First-principles data

We ran r2SCAN + Landauer transport on C_i at the asymmetric 86° GB (8 -9 1 5)/(4 -3 -1 -15), hcp Ru (site no. 17 of 84 in order of increasing energy from a machine-learning potential, 0.97 solutes per nm²) (remark: this method missed its lab check on pure metals' clean boundaries) and found that its change in specific resistance relative to the clean grain boundary is -0.016 fΩ m², its RA is 0.798 fΩ m², its mean electron reflectance with the (8 -9 1 5) grain as the incident side is 53.7 %, its mean electron reflectance with the (4 -3 -1 -15) grain as the incident side is 59.7 % and its area-normalized Landauer conductance is 0.7106 ×10¹⁵ S/m².

We ran r2SCAN + Landauer transport on Ta at the Σ3 (112)[1-10] symmetric tilt grain boundary in fcc Cu (substituting for Cu, 3.19 solute atoms per nm²) (remark: this method missed its lab check on pure metals' clean boundaries; may not be converged) and found that its change in specific resistance relative to the clean grain boundary is 0.745 fΩ m², its RA is 0.850 fΩ m², its mean electron reflection probability is 49.0 % and its area-normalized Landauer conductance is 0.5763 ×10¹⁵ S/m².

We ran LAK + Landauer transport on O at the asymmetric 35.4° grain boundary (1 -4 1)/(-11 -4 5) (Σ27) in bcc Mo (lowest arrangement found, 1.58 solute atoms per nm²) (remark: the same calculation in r2SCAN missed its lab check on pure metals' clean boundaries; the solute changed the boundary's structure) and found that its change in specific resistance relative to the clean grain boundary is 0.108 fΩ m², its RA is 1.10 fΩ m², its mean electron reflectance with the (1 -4 1) grain as the incident side is 56.9 %, its mean electron reflectance with the (-11 -4 5) grain as the incident side is 56.1 % and its area-normalized Landauer conductance is 0.5116 ×10¹⁵ S/m².

When S substituting for Ni at the Σ3 (111)[1-10] symmetric tilt grain boundary in CsCl-type NiAl (7.04 solute atoms per nm²) is calculated with LAK + Landauer transport (remark: the same calculation in r2SCAN missed its lab check on pure metals' clean boundaries; the solute changed the boundary's structure; the solute may have parted the grains; may not be converged), the change in specific resistance relative to the clean grain boundary is 5.84 fΩ m², the RA is 6.56 fΩ m², the mean electron reflection probability is 87.6 % and the area-normalized Landauer conductance is 0.1336 ×10¹⁵ S/m².